DFT results

At the mBJ level, Al2GaAs3 (Imm2, No. 44) (uniaxial [100] strain of -2.4%) (remark: doubtful) shows a m_e* of 0.38 m_e.
At the GFN1-xTB (tight binding) level, AlB3N3P (Imm2, No. 44) (P = 3 GPa) shows a m_e* of 0.88 m_e.
According to DFT-PBEsol, TaPb2ScO6 (Pmm2, No. 25) has a m_e* of 0.33 m_e.
According to WC, Ga2Sc2YN5 (R-3m, No. 166) has a m_e* of 0.40 m_e.
According to DFT-PBE, AuBr (I4_1/amd, No. 141) (P = 6 GPa) has a m_e* of 0.11 m_e.
At the DFT-PBEsol level, MgZn3Te4 (P63mc) (on the lattice of Zn3CdTe4) shows a m_e* of 0.11 m_e.
At the DFT-PBEsol level, Ca2KRbF6 (Fm-3m, No. 225) shows a m_e* of 0.53 m_e.
At the AM05 level, wurtzite AlSb (P6_3mc, No. 186) shows a m_e* of 0.15 m_e. As measured, AlSb (zincblende, F-43m) has an electron mass of 0.39 m_e (X minimum).
According to DFT (r2SCAN), WTiO5 (Pmc2_1, No. 26) (biaxial ε_∥ = +2%, (001) plane) has a m_e* of 1.38 m_e.
At the DFT (LDA) level, ZnCd5Te6 (P3m1, No. 156) (biaxial ε_∥ = +1.5%, (11-20) plane) shows a m_e* of 0.06 m_e.
At the DFT (LDA) level, BeZnSnGeP4 (I-4) (+1.5% shear strain between [001] and [110]) shows a m_e* of 0.43 m_e.
According to DFT-PBE, Ti2PbSrO6 (Pmm2, No. 25) (remark: doubtful) has a m_e* of 0.93 m_e.
At the PBE+D3 level, ordered Ge0.75Si0.25O2 (R-3, No. 148) (uniaxial ε_[1-100] = +1.6%, ε_⊥ = 0) shows a m_e* of 0.18 m_e.
At the DFT (r2SCAN) level, ScSi2NbO8 (I-4m2) (-3.6% biaxial strain in the (110) plane) shows a m_e* of 1.67 m_e.
According to DFT (LDA), In5Y3N8 (Cmm2, No. 35) (biaxial ε_∥ = +1.2%, (001) plane) has a m_e* of 0.18 m_e.
At the r²SCAN+rVV10 level, GeZnO2 (Pmc2_1, No. 26) (remark: doubtful) shows a m_e* of 0.76 m_e.
According to revTPSS, TiLi2TeO6 (R3, No. 146) (in the Li2ZrTeO6 lattice) has a m_e* of 0.91 m_e.
At the TPSS level, ZnMgSi2N4 (Pc, No. 7) shows a m_e* of 0.33 m_e.
At the DFT-PBEsol level, Nb2TaK3O9 (P4mm, No. 99) (+1.5% [110]/[001] shear strain) (remark: doubtful: the cells may differ in a second way, such as a distortion that only some of them made, so their differences needn't come from the stated change) shows a m_e* of 0.53 m_e.
According to DFT-PBEsol, Au4LaRbO8 (I-4, No. 82) (biaxial ε_∥ = -1.2%, (001) plane) (remark: doubtful: the k-points may have missed a band edge, or a crossing of bands) has a m_e* of 1.22 m_e.
According to WC, SnZrBa2O6 (Fm-3m, No. 225) has a m_e* of 0.44 m_e.
According to DFT-PBEsol, SnK2Cl6 (Fm-3m, No. 225) (P = 1 GPa) has a m_e* of 0.40 m_e.
According to DFT (r2SCAN), TiSiO4 (Imm2, No. 44) (remark: doubtful) has a m_e* of 5.32 m_e.
According to DFT (LDA), NbInMg4O8 (I-4, No. 82) has a m_e* of 0.41 m_e.
At the optB88-vdW level, ordered Ga0.5In1.5O3 (Pm, No. 6) (uniaxial [100] strain of +3%) shows a m_e* of 0.15 m_e.
At the DFT (r2SCAN) level, SnHf3O8 (P-4m2, No. 115) (P = 4 GPa) shows a m_e* of 0.47 m_e.
At the DFT (r2SCAN) level, a free-standing 2D crystal of Mo2ZrO8 (+2% in-plane biaxial strain) shows a m_e* of 0.65 m_e.
At the DFT (r2SCAN) level, HfSrSe3 (P4mm, No. 99) shows a m_e* of 0.25 m_e.
At the DFT-PBEsol level, thortveitite (Sc2Si2O7) (C2/m, No. 12) (biaxial ε_∥ = -1%, (001) plane) shows a m_e* of 1.92 m_e.
At the LAK level, Sr2HgB2O6 (R-3m) (-3% biaxial strain in the (0001) plane, other dimensions held) shows a m_e* of 0.40 m_e.
At the GLLB-SC level, Ti2SrBaO6 (I4mm, No. 107) (uniaxial [100] strain of +4.5%) shows a m_e* of 0.78 m_e.
At the rev-vdW-DF2 level, a free-standing 2D crystal of ordered MgBr1.5Cl0.5 shows a m_e* of 0.36 m_e.